DFT results

| compound | space group | functional | result |
|---|---|---|---|
| CsInThBr6 | P-31c | r²SCAN+rVV10 | minimum Th–Br interatomic distance 2.84 Å; minimum In–Br interatomic distance 3.30 Å; minimum Cs–Br interatomic distance 3.63 Å |
| LaTaIr2Al | I-4m2 | r2SCAN | minimum Ir–Al interatomic distance 2.58 Å; minimum Ta–Ir interatomic distance 2.58 Å; minimum La–Ir interatomic distance 3.25 Å |
| Ag7MnF12 | P-1 | r²SCAN+U | minimum Mn–F interatomic distance 1.81 Å; minimum Ag–F interatomic distance 2.14 Å |
| GaTi5 | P-62m | r2SCAN | minimum Ti–Ti interatomic distance 2.75 Å; minimum Ti–Ga interatomic distance 2.80 Å |
| ordered NbTe0.5Se1.5 | P-6m2 | r²SCAN+rVV10 | minimum Nb–Se interatomic distance 2.62 Å; minimum Nb–Te interatomic distance 2.78 Å |
| C9H6Br2Cl2N4O2 | P-1 | r²SCAN+rVV10 | minimum C–Br interatomic distance 1.84 Å |
| RuFeSc4 | P4/mmm | r2SCAN | minimum Sc–Fe interatomic distance 2.72 Å; minimum Sc–Ru interatomic distance 2.74 Å |
| silver gallium oxide | R3m | r2SCAN | minimum Ga–O interatomic distance 1.97 Å; minimum Ag–O interatomic distance 2.16 Å |
| InAg5Ba12 | Immm | r2SCAN | minimum Ag–Ag interatomic distance 2.85 Å; minimum Ba–Ag interatomic distance 3.41 Å; minimum Ba–In interatomic distance 3.77 Å |
| Al3TiHf12 | P4/mmm | r2SCAN | minimum Hf–Al interatomic distance 3.05 Å; minimum Hf–Hf interatomic distance 3.05 Å; minimum Hf–Ti interatomic distance 3.07 Å |
| Sc4GeSiC2 | P-6m2 | r2SCAN | minimum Sc–C interatomic distance 2.27 Å; minimum Sc–Si interatomic distance 2.94 Å; minimum Sc–Ge interatomic distance 2.97 Å |
| Sr5Ag | C2/m | r2SCAN | minimum Sr–Ag interatomic distance 3.24 Å; minimum Sr–Sr interatomic distance 3.95 Å |
| In3Ti4Hf | P4/mmm | r2SCAN | minimum Hf–In interatomic distance 2.97 Å; minimum In–In interatomic distance 2.97 Å; minimum Ti–Ti interatomic distance 2.97 Å |
| SnIr2Mg | P4/mmm | r2SCAN | minimum Ir–Sn interatomic distance 2.74 Å; minimum Mg–Ir interatomic distance 2.75 Å |
| gadolinium sesquisulfide | Pnma | r2SCAN | minimum Gd–S interatomic distance 2.75 Å |
| BiPbLiCl6 | P-31c | r²SCAN+rVV10 | minimum Li–Cl interatomic distance 2.56 Å; minimum Bi–Cl interatomic distance 2.71 Å; minimum Pb–Cl interatomic distance 2.89 Å |